formula & symmetry & system & method & calculated band gap [eV] & experiment \\
\hline
Zn5S2SeTe2 & No. 8 & (010) surface plane, 4.0 Å thick & DFT-HSE06 & 3.56 & - \\
ZnGaAlO4 & No. 74 & - & B3PW91 & 5.29 & - \\
ScSe & P-6m2 & (11-20) surface, 9.0 Å film & DFT-r2SCAN & 0.00 & - \\
W7Cr6 & R-3m & (10-11) surface, 4.1 Å film & HISS & 0.00 & - \\
MgSc2Au2 & No. 127 & (100) surface plane, 19.1 Å thick & DFT-r2SCAN & 0.00 & - \\
Ta2WGe3Si3 & No. 5 & - & DFT-r2SCAN & 0.00 & - \\
MgMnSe2 & P-4m2 & - & CAM-B3LYP & 5.28 & - \\
potassium nitrite (KNO2) & No. 14 & (001) surface plane, 13.4 Å thick & DFT (LDA) & 2.36 & - \\
Au3Ag3In2 & No. 156 & (11-20) surface plane, 7.4 Å thick & HLE17 & 0.00 & - \\
Ca2ZnNBi & No. 123 & - & DFT-HSE06 & 0.00 & - \\
Ga4SeS3 & No. 12 & two-dimensional crystal, 1 ML & rVV10 & 1.87 & - \\
plumbic oxide (PbO2) & No. 62 & (100) surface plane, 16.3 Å thick & HSEsol+SOC & 0.55 & bulk PbO2 (β, P42/mnm): optical gap 1.7 eV \\
MgZrAl & No. 189 & (10-10) surface plane, 13.6 Å thick & DFT-HSE06 & 0.00 & - \\
CdHg4SeS3Te & No. 21 & - & DFT-PBEsol & 0.00 & - \\
Mg3CrN4 & No. 12 & - & DFT-HSE06 & 2.28 & - \\
IrRhZn4Si2 & - & (11-20) film, about 8 Å thick, with Co for the outermost Ir & HISS & 0.00 & - \\
YScAu2Ga2 & - & (11-20) surface slab, thickness ≈ 9 Å & DFT-HSE06 & 0.00 & - \\
FrLi2As & - & (010) surface slab, ≈14-Å-thick layer with the outermost Li substituted by Na, indices in the ordered crystal's lattice basis & HSEsol & 0.59 & - \\
InGa3PSb3 & Amm2 & - & DFT-HSE06 & 0.63 & - \\
MgVI4 & No. 10 & - & DFT-r2SCAN & 2.12 & - \\
V2AlN & No. 194 & - & DFT-HSE06 & 0.00 & - \\
PtNiGe & P4/nmm & - & MGGAC & 0.00 & - \\
ZrPd2Al5 & I4/mmm & (100) surface, 8.2 Å film & DFT-HSE06 & 0.00 & - \\
Cu2TeSe3 & No. 9 & (010) surface plane, 17.1 Å thick & WC & 0.20 & - \\